Formula	Symmetry	Case	Theory	Remark	Result
hydroxylated monoclinic HfO2(-111), with 2.3 terminal OH and 2.3 bridging OH per nm², after adsorbing 0.8 HF per nm²	-	1.31 nm² cell	r2SCAN+rVV10	from a provisional projection	mean H-O ICOHP (added H bonded to 1 O) -8.40 eV; mean H-O bond order ICOBI (added H bonded to 1 O) 0.64
Si-terminated (210) surface of TiSi (indexed with b < c < a) with a layer of adsorbed O atoms	-	lateral cell area: 0.97 nm²	optB88-vdW//rev-vdW-DF2	not checked against measurements; the surface itself rearranges; may be far too high, as forms that rebuild the surface were set aside; the thin slab's top layer has slid	mean formation energy per adsorbate (21.5 per nm², against O2(g)) -3.78 eV
polar orthorhombic (Pca21) ZrO2 with Sr on 3.12% of the cation sites and compensating vacancies on 1.56% of the O sites	-	(111) film at -2% biaxial strain, one quasi-random Zr31SrO63 cell	r2SCAN+rVV10	not checked against measurements	lattice constant a 5.237 Å; lattice constant b 5.030 Å; lattice constant c 5.071 Å
diamond cubic Si	Fd-3m	substitutional Cu dopant, lowest-energy structure taken separately for each charge	DD-r2SCAN	the spin is unsure	lowest principal value of the elastic dipole (positive if it expands the crystal) (charge +1, Fermi level at the valence band top) -6.9 eV; middle principal value of the elastic dipole (positive if it expands the crystal) (charge +1, Fermi level at the valence band top) -6.9 eV; highest principal value of the elastic dipole (positive if it expands the crystal) (charge +1, Fermi level at the valence band top) 7.6 eV